Simulation summary

* Ag2InGaSe2Te2 (space group C2, No. 5), +3% biaxial strain in the (001) plane, other dimensions held: HSE06 lowest optical phonon at the zone centre (negative if imaginary) 18.66 cm⁻¹
* NaPtPS2O2 (space group Ima2, No. 46): EV93 (remark: doubtful) mean electron effective mass 1.81 electron masses
* Sc2InO (space group R-3m, No. 166): SevenNet-0 (machine-learned potential) (remark: doubtful: it relaxed to a cell whose proportions differ from the given one's by over 8%; without LO-TO splitting) highest zone-center phonon frequency 400 cm⁻¹
* Y2VAsO8 (space group I-4m2): DD-RSH-CAM computed band gap 6.7 eV
* NbMo5 (space group Cmmm, No. 65): PBEsol volume 16 Å³ per atom
* MoGeO2 (space group R-3m), -2% uniaxial strain along [11-20]: LDA (remark: doubtful) density of states within about 0.2 eV of the Fermi level 0.337 states/eV per atom
* Sr2STe (space group R-3m), on the lattice of Ca2STe: r2SCAN computed band gap 1.5 eV
* NbHf2SiC4 (space group P3m1, No. 156), on the lattice of NbTi2SiC4: PBEsol density of states within about 0.2 eV of the Fermi level 0.348 states/eV per atom
* In7As4Sb3 (space group R3m): PBEsol (remark: without LO-TO splitting) highest zone-center phonon frequency 208 cm⁻¹
* SnPbSi (space group Imm2, No. 44), on the lattice of SnGeSi: r2SCAN mean distance to the nearest neighbour 2.496 Å, mean distance from the Pb site to its 4 nearest neighbours 2.640 Å
* Ti2ZnSn (space group I-4m2, No. 119): PET-OMat-S (machine-learned potential) bulk modulus 105 GPa
* FeCo2Sb (space group I4/mmm, No. 139): PBEsol+DMFT largest lasting moment of a d shell in the paramagnet 2.411 μB, largest instantaneous moment of a d shell 2.629 μB